compound & space group & system & functional & remark & result \\
\hline
α-cristobalite SiO2(101) with 4.9 single silanols per nm² & - & band of the Si-O stretch of OH bonded to Hf and Si (one mode per cell) at the reacting site after the step Hf-O-H* + SiCl4 → Hf-O-SiCl3* + HCl (earlier: HfCl4 binds at O-H and loses Cl as HCl, then H2O replaces the grafted group's Cl with OH, releasing HCl (three times)), 1.6 nm² cell & DFT (PBEsol) & such values missed their lab check in r2SCAN+rVV10; another conformer than in r2SCAN+rVV10; the product may have lower forms & harmonic wavenumber 815 cm-1 \\
formation of Al(N(CH3)2)* and H* from AlH(N(CH3)2)* on the RuAl(110) surface terminated by Al and Ru atoms & - & - & harmonic transition-state theory on r2SCAN+rVV10//rev-vdW-DF2 & the same calculation in rev-vdW-DF2 missed its lab check on barriers; the slab's lower magnetic state isn't used & log10 of the forward rate constant in s⁻¹ (200 °C) 12.0; log10 of the forward rate constant in s⁻¹ (300 °C) 12.3; log10 of the forward rate constant in s⁻¹ (400 °C) 12.5 \\
clean monoclinic ZrO2(-111) surface & - & Ti atom (in Cl3Ti; bonded to 3 Cl, and to 2 O of the surface) of the adsorbed product of the step TiCl3* → TiCl2* + Cl* (earlier: TiCl4 dissociates at its bond to Cl), coverage 0.75 per nm² & r2SCAN ΔSCF on r2SCAN+rVV10 geometries & its lab check passed, but had no case like this; its calibration, in a metal, may not carry over; the product may have lower forms; less sure, as electrons probably drifted into a level that the hole pulls down; less sure for a transition metal in a compound & core-level Ti 2p3/2 binding energy (from the vacuum level of the adsorbate-free surface, calibrated to one measured line) 462.84 eV \\
a-InGaZnO4 terminated by OH at an areal density of 6.9 nm⁻² & - & band of the O-H stretch of weakly hydrogen-bonded OH bonded to Ga and In (one mode per cell) at the reacting site before the step O-H* + O-Si(SiCl3)Cl2* → (O)2Si(SiCl3)Cl* + HCl (earlier: Si2Cl6 binds at O-H and loses Cl as HCl; SiCl3 = trichlorosilyl), 1.2 nm² cell & r2SCAN+rVV10 & such values missed their lab check in r2SCAN+rVV10; one small patch, and a learned potential made the glass & harmonic wavenumber 3711 cm-1; harmonic wavenumber with D in place of H 2701 cm-1 \\
CF(ads) → C(ads) + F(ads) on Pt(111) & - & - & harmonic transition-state theory on rev-vdW-DF2 & this method missed its lab check on barriers & log10 of the forward rate constant in s⁻¹ (200 °C) -5.8; log10 of the forward rate constant in s⁻¹ (300 °C) -2.5; log10 of the forward rate constant in s⁻¹ (400 °C) -0.1; log10 of the backward rate constant in s⁻¹ (300 °C, per site at unit coverages) 6.6 \\
gas-phase dissociative ionization e⁻ + SbH2(OtBu) → SbH(OtBu) + H⁺ + 2 e⁻ & - & - & r2SCAN-D4//ωB97X-D3(BJ) & not checked against measurements & thermochemical threshold energy at 0 K 16.21 eV \\
reaction of SnCl4 with CH3CH2OH to form Sn(CH3CH2O)Cl3 and HCl in the gas phase & - & - & transition-state theory with Eckart tunneling on PW6B95-D3(BJ)//ωB97X-D3(BJ) & the same calculation in ωB97M-V missed its lab check on rates & log10 of the rate constant in cm³ molecule⁻¹ s⁻¹ (100 °C, high-pressure limit) -21.0; log10 of the rate constant in cm³ molecule⁻¹ s⁻¹ (200 °C, high-pressure limit) -19.6; log10 of the rate constant in cm³ molecule⁻¹ s⁻¹ (300 °C, high-pressure limit) -18.7; log10 of the rate constant in cm³ molecule⁻¹ s⁻¹ (400 °C, high-pressure limit) -18.0 \\
pristine Cu2O(111) & - & C atom (in CH3O3S; bonded to 3 H and S) of reacted MeSO3H (split into CH3O3S (on Cu) and H (on O)), coverage 0.81 per nm² & r2SCAN ΔSCF on r2SCAN+rVV10 geometries & not checked against measurements; another termination may be more stable; the surface is metastable, as it has a lower form; includes a rearrangement of the slab; other products may be lower; less sure, as electrons probably drifted into a level that the hole pulls down & core-level C 1s binding-energy shift (relative to C bonded to 3 H and S in gaseous MeSO3H) -1.21 eV; final-state (screening) part of the C 1s shift (relative to C bonded to 3 H and S in gaseous MeSO3H) -1.30 eV \\
1T-PtSe2-monolayer-supported Sn6 cluster & - & unreacted with the surface & r2SCAN+rVV10 & this method missed its lab check & energy of the heaped or upright form less the flat-lying form -0.90 eV \\
amorphous In-Ga-Zn oxide (In:Ga:Zn = 5:1:6) & - & O atom (bonded to 1 In and 3 Zn; 3.28 Å from the defect) at an O vacancy (charge +2; the missing O was bonded to 1 In, 1 Ga and 2 Zn; nearest metals Zn at 1.9 Å, Zn at 2.2 Å, Ga at 2.4 Å, In at 2.6 Å and Zn at 3.1 Å) & r2SCAN meta-GGA & such values missed their lab check; a learned potential made the glass & quadrupole coupling C_Q of ¹⁷O -2.28 MHz; field-gradient asymmetry η 0.81 \\
an O vacancy in amorphous In-Sn-Zn oxide (In:Sn:Zn = 3:1:2) & - & mean over sites & DD-PBE0 & a learned potential made the glass; not checked against measurements; some of its traps are shallow in r2SCAN, and may ionise in a larger cell; leaves out sites that trap nothing; at some sites another trap is over 1 eV lower & transition level below conduction band (+2/0) -0.20 eV; transition level below conduction band (+2/0, after any downhill hop at each charge) -0.28 eV; transition level below conduction band (+2/0, with both charges kept at one site) 0.09 eV \\
wet-etch step in which aqueous HF2⁻ breaks the Ge-O bond of the GeO2 cluster model GeF3-OGe(OH)3 & - & 3 further explicit waters, etchant at 1 mol/L, associative path & ωB97M-V/SMD//B3LYP-D4 & this method missed its lab check; the change with temperature is unreliable & Gibbs energy barrier at 80 °C (largest rise from the reactants or any minimum reached first, even off the path) 55.9 kJ/mol; log10 of the Eyring rate per bond in s⁻¹ (80 °C, 1 mol/L of etchant) 4.6 \\
aqueous half-reaction [Cu(C3H4N2)3(H2O)2]²⁺ + e⁻ ⇌ [Cu(C3H4N2)3]⁺ + 2 H2O & - & ligand, in any protonation state: imidazole & ωB97M-V/SMD//B3LYP-D4 with no outer waters and a literature proton hydration energy & this method missed its lab check; the method's mean absolute error on like measurements is 0.49 V & standard reduction potential vs SHE 0.50 V \\
hydroxylated monoclinic HfO2(-111) slab carrying 2.3 bridging and 2.3 terminal OH groups per square nanometer & - & band of the rock of CH2 bonded to Al and C (mixed with the Al-O stretch of OH bonded to Al and Hf; bend of OH bonded to Al and Hf; the higher in wavenumber of 2 such; one mode per cell) at the reacting site after the step O-H* + AlEt3 → O-AlEt2* + C2H6, 1.3 nm² cell & rev-vdW-DF2 & not checked against measurements; the product may have lower forms & infrared intensity (per cell, field normal to the surface) 32 km/mol \\
ClF3 adsorbed on Si(110), with one H on each top Si atom & - & coverage 0.80 per nm², intact & ωB97M-V//r2SCAN+rVV10 & not checked against measurements; at best metastable, as a reacted form is lower in r2SCAN+rVV10 & adsorption energy (negative if bound) -0.07 eV \\
alpha-As2Te3 & C2/m & interstitial Ni & r2SCAN+rVV10 with HSE06 band edges & a lower state may be missing; spin-orbit coupling matters here, and is left out; less sure for a partly filled d or f shell; a charge may not be stable; this method missed its lab check & transition level above valence band (+2/0) 0.01 eV; transition level below conduction band (+2/0) 0.75 eV \\